gas-phase reaction Ir(MeCp)(chd) → Ir(chd) + MeCp, chd: 1,3-cyclohexadiene
functional: r2SCAN-D4//PBE0-D3(BJ)
remark: not checked against measurements
BDE at 298 K: 489.1 kJ/mol

gas-phase reaction TaCl5(OH2) → TaCl5 + H2O
functional: ωB97M(2)//PBE0-D3(BJ)
remark: not checked against measurements
BDE at 298 K: 72.4 kJ/mol

gas-phase reaction HfF(OMe)3 → Hf(OMe)3 + F
functional: r2SCAN-D4//PBE0-D3(BJ)
remark: not checked against measurements
BDE at 298 K: 656.7 kJ/mol

gas-phase reaction Ge(NEt2)4 → Ge(NEt2)3 + NEt2
functional: PBE0-D3(BJ)
remark: not checked against measurements
BDE at 298 K: 284.5 kJ/mol
entropy of reaction at 298 K and 1 bar: 234 J/(mol K)

gas-phase reaction SnH3(nPr) → SnH3 + nPr
functional: PBE0-D3(BJ)
BDE at 298 K: 261.9 kJ/mol
entropy of reaction at 298 K and 1 bar: 173 J/(mol K)

gas-phase reaction SnF → Sn + F
functional: CCSD(T)//PBE0-D3(BJ)
remark: spin-orbit coupling is treated only roughly
BDE at 298 K: 457.5 kJ/mol

gas-phase reaction AlMe3(thf) → AlMe3 + THF, thf: tetrahydrofuran
functional: ωB97M(2)//PBE0-D3(BJ)
remark: this method missed its lab check
BDE at 298 K: 94.2 kJ/mol

gas-phase reaction BiMe2(SiH3) → BiMe2 + SiH3
functional: ωB97M(2)//PBE0-D3(BJ)
remark: not checked against measurements
BDE at 298 K: 222.5 kJ/mol

gas-phase reaction Rh(thd)(CO)2 → Rh(CO)2 + thd, thd: 2,2,6,6-tetramethyl-3,5-heptanedionato
functional: PBE0-D3(BJ)
remark: not checked against measurements
BDE at 298 K: 406.2 kJ/mol
entropy of reaction at 298 K and 1 bar: 242 J/(mol K)

the gas-phase reaction Zr(OH)(OMe)3 → Zr(OH)(OMe)2 + OMe
functional: PBE0-D3(BJ)
remark: not checked against measurements
BDE at 298 K: 447.8 kJ/mol
entropy of reaction at 298 K and 1 bar: 166 J/(mol K)

gas-phase reaction Ti(NMe2)4(NCMe) → Ti(NMe2)4 + MeCN, NCMe: acetonitrile
functional: PBE0-D3(BJ)
remark: not checked against measurements; a ligand is only loosely held
BDE at 298 K: 20.4 kJ/mol
entropy of reaction at 298 K and 1 bar: 141 J/(mol K)

gas-phase reaction SbH2(OH) → SbH2 + OH
functional: ωB97M(2)//PBE0-D3(BJ)
remark: not checked against measurements
BDE at 298 K: 323.0 kJ/mol

gas-phase reaction Ag(mmp) → Ag + mmp, mmp: 1-methoxy-2-methyl-2-propoxo
functional: CCSD(T)//PBE0-D3(BJ)
remark: not checked against measurements
BDE at 298 K: 219.2 kJ/mol

the gas-phase reaction WCl4(OH)2 → WCl3(OH)2 + Cl
functional: PBE0-D3(BJ)
BDE at 298 K: 228.6 kJ/mol
entropy of reaction at 298 K and 1 bar: 150 J/(mol K)

gas-phase reaction SiH2(NH3) → SiH2 + NH3
functional: PBE0-D3(BJ)
remark: not checked against measurements
BDE at 298 K: 122.7 kJ/mol
entropy of reaction at 298 K and 1 bar: 133 J/(mol K)

the gas-phase reaction Hf(OMe)4(PH3) → Hf(OMe)4 + PH3
functional: PBE0-D3(BJ)
remark: not checked against measurements
BDE at 298 K: 13.6 kJ/mol
entropy of reaction at 298 K and 1 bar: 113 J/(mol K)

gas-phase reaction Ta(O)Me3 → Ta(O)Me2 + Me
functional: ωB97M-V//PBE0-D3(BJ)
BDE at 298 K: 341.2 kJ/mol
ΔGr at 298 K and 1 bar: 295 kJ/mol
ΔGr at 500 K and 1 bar: 262 kJ/mol
ΔGr at 700 K and 1 bar: 228 kJ/mol

gas-phase reaction NbF4(OEt) → NbF4 + OEt
functional: r2SCAN-D4//PBE0-D3(BJ)
remark: not checked against measurements
BDE at 298 K: 381.0 kJ/mol

gas-phase reaction AuBr → Au + Br
functional: r2SCAN-D4//PBE0-D3(BJ)
remark: not checked against measurements
BDE at 298 K: 266.6 kJ/mol

the gas-phase reaction V(NtBu)(OH)3 → V(NtBu)(OH)2 + OH
functional: CCSD(T)//PBE0-D3(BJ)
remark: not checked against measurements
BDE at 298 K: 404.7 kJ/mol

the gas-phase reaction Ti(NMe2)3 → Ti(NMe2)2 + NMe2
functional: r2SCAN-D4//PBE0-D3(BJ)
remark: not checked against measurements
BDE at 298 K: 330.2 kJ/mol

gas-phase reaction Hf(NMe2)3(SH) → Hf(NMe2)3 + SH
functional: ωB97M(2)//PBE0-D3(BJ)
remark: not checked against measurements
BDE at 298 K: 427.1 kJ/mol

gas-phase reaction YCl2(NEtMe) → YCl2 + NEtMe
functional: PBE0-D3(BJ)
remark: not checked against measurements
BDE at 298 K: 355.9 kJ/mol
entropy of reaction at 298 K and 1 bar: 184 J/(mol K)

gas-phase reaction PMe2(NEtMe) → PMe2 + NEtMe
functional: PBE0-D3(BJ)
remark: not checked against measurements
BDE at 298 K: 274.5 kJ/mol
entropy of reaction at 298 K and 1 bar: 195 J/(mol K)